Computed values

| Crystal | Space group | Case | Method | Remark | Result |
|---|---|---|---|---|---|
| β-Si3N4(0001) with 6.0 NH2 and 6.0 NH per nm² | - | surface N atom (bonded to H and Si, and to Si of the adsorbate; donating an H bond to N; level with the adsorbate-free surface's top heavy atom) beside the adsorbed product of the step N-SiH(NMe2)2* + N2H4 → N-SiH(NMe2)(NHNH2)* + HNMe2 (earlier: SiH(NMe2)3 binds at N-H and loses NMe2 as HNMe2), coverage 0.67 per nm² | r2SCAN on r2SCAN+rVV10 geometries | the product may have lower forms | Q_Bader of N (ground state) -2.03 e; Bader charge of N with the core hole (hole charge included) -1.59 e |
| 2H-AlN | - | Al_i, q = +3, point group Cs | PBEsol at r2SCAN's lattice | - | length of the shortest Al–N bond at the defect center 1.834 angstrom |
| amorphous In-Ga-Zn oxide (In:Ga:Zn = 2:3:1) | - | O atom (bonded to 1 In and 2 Ga; to 1 In and 3 Ga without the defect; 3.65 Å from the defect) at interstitial H (charge -1; as a hydroxyl; nearest metals Ga at 2.3 Å, Zn at 2.5 Å, In at 2.6 Å, Ga at 3.1 Å and In at 3.1 Å) | r2SCAN meta-GGA | such values missed their lab check; a learned potential made the glass; metals trap two of the electrons, and in HSE06 such forms are almost never as stable as charge +1; includes a lasting rearrangement of the glass | ¹⁷O quadrupolar coupling constant C_Q 5.80 MHz; asymmetry ηQ of the quadrupole coupling tensor 0.11 |
| the reaction Ti(N(CH3)2)2* → Ti(CH3NCH2)(N(CH3)2)* + H* on Si/Ti-terminated Ti5Si3(0001) | - | - | RPBE//rev-vdW-DF2 | this method puts whole depositions too far uphill; the program warned about an electronic state | ΔE_rxn (species adsorbed separately) -1.53 eV |
| hydroxylated monoclinic HfO2(-111), with 2.3 terminal OH and 2.3 bridging OH per nm² | - | band of the O-H stretch of hydrogen-bonded OH bonded to two Hf (one mode per cell) at the reacting site after the step O-H* + ZrCl4 → O-ZrCl3* + HCl, 1.3 nm² cell | r2SCAN+rVV10 | such values missed their lab check in r2SCAN+rVV10; the product may have lower forms | harmonic frequency 3073 cm-1; harmonic vibrational frequency upon H-to-D isotopic substitution 2241 cm-1 |
| antipolar o-ZrO2 (001) film (Pbca, freestanding, 6 cation layers thick) | - | Miller indices referred to a 10.1 × 5.3 × 5.1 Å cell, NH substituted for O, 2 per 53 Å² surface cell on each side | r2SCAN+rVV10 | not checked against measurements | average bond length of nitrogen bonded to 4 cations within the film 2.10 angstrom; average Bader charge of N coordinated by 4 cations in the film interior -1.62 e |
| chlorine loss from adsorbed SiCl3N(CH3)2 (SiCl3N(CH3)2* → SiCl2N(CH3)2* + Cl*) on the Ni/Si-terminated NiSi(010) slab with bulk axes b < a < c | - | - | RPBE//rev-vdW-DF2 | not checked against measurements | ΔE_rxn (species adsorbed separately) -1.00 eV |
| cubic InP | F-43m, #216 | V_In-S_P pair, ground-state structure at each charge state q | HSE06 hybrid DFT | - | lowest principal value of the defect elastic dipole, q = -2, Fermi energy at the valence-band maximum (expansion positive) -8.2 eV; intermediate principal value of the elastic dipole tensor (positive = expansive) for charge state -2, Fermi level at the VBM -8.2 eV; maximum eigenvalue of the elastic dipole tensor Pij for q = -2 and EF = E_VBM (positive = expansive) -6.7 eV |
| pristine MgO (100) facet | - | C atom (bonded to O and 2 C) of intact adsorbed hexafluoroacetylacetone (enol), areal coverage of 0.71 per square nanometer | HSE06 ΔSCF on r2SCAN+rVV10 geometries | its lab check passed, but had no case like this; at best metastable, as a reacted form is lower; a bond of the surface opens; less sure, as electrons probably drifted into a level that the hole pulls down | binding energy Eb of the carbon 1s level with respect to the vacuum level of the surface without adsorbates (calibrated to one measured line) 291.46 eV |
| solid Ga2(C8H5F3NO)2(OtBu)4 (C8H5F3NO has SMILES [O-]C(=Cc1ccccn1)C(F)(F)F) | - | molecular crystal, space group P21/c, 4 formula units per primitive cell, hypothetical packing copied from the Al analogue | PBE0-D4//rev-vdW-DF2 | the same calculation in rev-vdW-DF2 missed its lab check on differences between like compounds | sublimation energy excluding zero-point and thermal contributions 142.4 kJ mol⁻¹; sublimation enthalpy at 298 K, estimated as the static lattice energy magnitude minus 2RT 137.4 kJ mol⁻¹; D4 dispersion correction to the static sublimation energy 157.8 kJ mol⁻¹ |
| CdI2-type HfS2 | - | Pt_Hf | r2SCAN+rVV10 with HSE06 band edges | - | most positive stable charge state 0.00 e |
| gallium zinc oxide (amorphous, 2 Ga per 1 Zn) | - | Ga atom (with a share of the trapped electrons; neighbours O at 1.82, 1.88 and 1.93 Å; nearest metal Ga at 2.44 Å; 5.41 Å from the defect) at interstitial H (charge -1; as a hydroxyl; nearest metals Ga at 2.4 Å, Zn at 2.5 Å, Zn at 2.7 Å, Ga at 3.2 Å and Ga at 3.2 Å) | HSE06 on r2SCAN geometries | such values missed their lab check; a learned potential made the glass; metals trap two of the electrons | gallium-71 quadrupolar coupling C_Q 16.5 MHz; asymmetry ηQ of the quadrupole coupling tensor 0.87 |
| SiMe3(NMe2) adsorbed on GaN(0001), with three Cl for every four top Ga atoms | - | molecularly adsorbed at 0.95 per nm² | r2SCAN+rVV10 | the gap nearly closes, so it's sensitive to the cell and method; the slab has an unscreened polarization field | shortest nonbonded distance from N of the adsorbed species to Cl of the substrate surface 3.21 angstrom |
| hydroxylated α-cristobalite SiO2(101) (single silanols, 4.9 OH/nm²) | - | reaction O-AlEt2* + H2 → O-AlHEt* + C2H6 (co-reactant's ligand exchange; following O-H* + AlEt3 → O-AlEt2* + C2H6; the grafted Al is bonded to one O and one OH of the surface), slab area 1.63 nm² per cell | transition-state theory on HSE06-D3(BJ)//r2SCAN+rVV10 | r2SCAN+rVV10 missed its lab check on barriers | common logarithm of the reaction rate in s⁻¹ per open site under 1 Torr of reactant gas at 100 °C -15.8; common logarithm of the reaction rate in s⁻¹ per open site under 1 Torr of reactant gas at 200 °C -11.3; common logarithm of the reaction rate in s⁻¹ per open site under 1 Torr of reactant gas at 300 °C -8.5; common logarithm of the reaction rate in s⁻¹ per open site under 1 Torr of reactant gas at 400 °C -6.4 |
| indium gallium oxide (amorphous, 2 In per 1 Ga) | - | 12 O atoms (those within 4 Å of the defect) at an O vacancy (charge 0; the missing O was bonded to 2 In and 2 Ga; nearest metals Ga at 1.6 Å, In at 2.1 Å, Ga at 2.2 Å, In at 2.4 Å and Ga at 3.4 Å) | r2SCAN meta-GGA | not checked against measurements; a learned potential made the glass; the structure isn't a minimum in HSE06 | mean O 1s binding energy shift in the initial-state approximation, relative to the same atoms without the defect 0.07 eV |
| F out-diffusion at the Si-terminated hexagonal MoSi2(10-11) surface | - | initial state: most stable site 2.15–4.3 Å deep, final state: most stable subsurface site down to 2.15 Å, moving atom: the most weakly adsorbed of 7 F per cell (9.8 nm⁻²), others remain adsorbed | rev-vdW-DF2 | not checked against measurements; metastable, as a structure with a displaced host atom lies lower | energy barrier for the entire pathway, neglecting zero-point vibrational energy 0.50 eV; barrier zero-point correction ΔZPE -0.01 eV; pre-exponential factor at 300 °C 4.4e+12 s⁻¹ |